Task: estimate the r2SCAN result for a Cd atom occupying a Ga lattice site (site 1 of 4) in triclinic Al4Ga4NP7 (space group No. 1) (1 out of 8).
Answer: substitution energy 1.74 eV

Q: What does PET-OMAD-S (machine-learned potential) give for a S atom occupying a P lattice site (site 2 of 3) in orthorhombic In7P3As3Sb (space group No. 44) (1 out of 6)?
A: The substitution energy is -0.42 eV.

Q: What does PBEsol give for an Au atom occupying a Cd lattice site in tetragonal CdCuAgSiTe4 (space group No. 82) (1 out of 5)?
A: The substitution energy is 0.78 eV.

Task: estimate the PBEsol result for a Ge atom occupying an Al lattice site in tetragonal AlW6Ta (space group No. 123) (1 out of 4).
Answer: substitution energy 0.50 eV